Simulation summary

Within r2SCAN on HSE06 geometries, the ($\mathrm{Se_{Si}}$–$\mathrm{B_{Si}}$) defect complex in Si (charge 0, spin 1/2, about Cs symmetry, nucleus: Si with 4 Si at 2.36 Å, 8.07 Å from the atom with the most spin, mean of 2 alike) (remark: probably depends on the cell's size) is found to have a Voronoi spin population of the atom of 0.006 electrons.
Within r2SCAN on HSE06 geometries, Mn on Ti's site in rutile TiO2 (P42/mnm) (charge +1, spin 2, about C1 symmetry, nucleus: Ti with 6 O at 1.91 to 2.07 Å, 2.92 Å from the atom with the most spin, mean of 2 alike) (remark: a lower, rearranged state exists) is found to have a Voronoi spin population of the atom of 0.001 electrons.
The point defect $\mathrm{Au_{Ge}}$ in Ge (at the measured lattice, charge -2, spin 1/2, about Cs symmetry, nucleus: Ge with 3 Ge at 2.41 to 2.46 Å and 1 Au at 2.42 Å, 3.89 Å from the atom with the most spin, mean of 2 alike) was studied in DFT-HSE06 (remark: sensitive to the k-mesh), where its Voronoi spin population of the atom equals 0.052 electrons, its s-projected spin magnetization within the atom's PAW sphere equals 0.005 electrons, its l = 1 component of the spin population in the atom's PAW sphere equals 0.021 electrons and its d-orbital spin population in the atom's PAW sphere equals 0.003 electrons.
Within r2SCAN on HSE06 geometries, the ($\mathrm{V_{Ga}}$–$\mathrm{Mn_{Ga}}$) defect complex in GaN (charge +2, spin 5/2, about Cs symmetry, nucleus: Mn with 4 N at 1.68 to 1.87 Å, part of the defect and with the most spin) (remark: a state with opposed spins is lower; the ground state is unsure) is found to have a Voronoi spin population of the atom of 1.959 electrons.
The point defect $\mathrm{Co_{Sn}}$ in cassiterite (SnO$_2$) (charge +1, spin 1, about C2v symmetry, nucleus: Co with 6 O at 1.81 to 1.99 Å, part of the defect and with the most spin) was studied in r2SCAN on HSE06 geometries (remark: the ground state is unsure), where its Voronoi spin population of the atom equals 0.784 electrons.
The ($\mathrm{Sn_{Hf}}$–$\mathrm{Sn_{Hf}}$) defect complex in baddeleyite-type HfO$_2$ (charge -1, spin 1/2, about C1 symmetry, nucleus: Sn with 6 O at 2.03 to 2.21 Å, part of the defect, 4.0 Å from the atom with the most spin) was studied in DFT-HSE06 (remark: this charge is never the stable one), where its Voronoi spin population of the atom equals 0.012 electrons, its s-projected spin magnetization within the atom's PAW sphere equals 0.014 electrons and its l = 1 component of the spin population in the atom's PAW sphere equals 0.003 electrons.
Within r2SCAN on HSE06 geometries, As on C's site next to N on C's site in C (Fd-3m) (charge +1, spin 1/2, about Cs symmetry, nucleus: C with 4 C at 1.49 to 1.55 Å, 1.49 Å from the atom with the most spin) is found to have a Voronoi spin population of the atom of -0.010 electrons.
Si on C's site next to Si on C's site in 4H-SiC (P63mc) (4H polytype, charge +1, spin 1/2, on the hexagonal site of C and the hexagonal site of C, about Cs symmetry, nucleus: Si with 4 C at 1.85 to 1.90 Å, 3.72 Å from the atom with the most spin, mean of 2 alike) was studied in DD-PBE0 on HSE06 geometries, where its Voronoi spin population of the atom equals 0.005 electrons.
The ($\mathrm{Si_{La}}$–$\mathrm{N_{O}}$) defect complex in hexagonal La$_2$O$_3$ (P-3m1) (charge +3, spin 1/2, on the O site with 4 La at a mean 2.39 Å, about C1 symmetry, nucleus: La with 6 O at 2.30 to 2.71 Å and 1 N at 2.71 Å, 2.71 Å from the atom with the most spin) was studied in DFT-HSE06, where its Voronoi spin population of the atom equals 0.002 electrons.
Within r2SCAN on HSE06 geometries, the ($\mathrm{N_{O}}$–$\mathrm{N_{O}}$) defect complex in sinoite (Si$_2$N$_2$O) (charge +1, spin 1/2, about Cs symmetry, nucleus: Si with 4 N at 1.69 to 1.84 Å, 1.84 Å from the atom with the most spin, mean of 2 alike) is found to have a Voronoi spin population of the atom of 0.004 electrons.
Within r2SCAN on HSE06 geometries, the ($\mathrm{N_{O}}$–$\mathrm{B_{Si}}$) defect complex in hafnon (HfSiO$_4$) (charge -1, spin 1/2, about Cs symmetry, nucleus: Hf with 7 O at 2.11 to 2.36 Å and 1 N at 2.24 Å, 2.24 Å from the atom with the most spin) is found to have a Voronoi spin population of the atom of -0.009 electrons.
The ($\mathrm{V_{In}}$–$\mathrm{Si_{In}}$) defect complex in InP (charge -1, spin 1/2, about C1 symmetry, nucleus: P with 4 In at 2.56 to 2.57 Å, 4.09 Å from the atom with the most spin) was studied in r2SCAN on HSE06 geometries, where its Voronoi spin population of the atom equals 0.044 electrons.